First-principles data

a free-standing (111) film of 5 cation layers cut from polar orthorhombic (Pca21) ZrO2, polar axis c, with 5 H2O taken up on each face per 46 Å² cell by r2SCAN on r2SCAN+rVV10 geometries (remark: not checked against measurements) → relative energy of the parent bulk polymorph, referenced to bulk monoclinic P21/c 50.0 meV per cation
slab model of the orthorhombic Pca21 HfO$_{2}$ (001) surface (free-standing, 5 cation layers), polar axis along c, clean surfaces, labeled by the as-cut polarization by PBEsol on r2SCAN+rVV10 geometries (remark: not checked against measurements) → relative energy of the parent bulk polymorph, referenced to bulk monoclinic P21/c 60.0 meV per cation
unsupported 8-cation-layer Hf$_{0.5}$Zr$_{0.5}$O$_{2}$ (112) slab cleaved from the tetragonal P42/nmc phase, 3.6 × 3.6 × 5.2 Å cell setting, Hf/Zr ordered in alternate layers, 3 excess O bound as peroxide per 37 Å² of each surface by r2SCAN on r2SCAN+rVV10 geometries (remark: not checked against measurements) → relative energy of the parent bulk polymorph, referenced to bulk monoclinic P21/c 114.1 meV per cation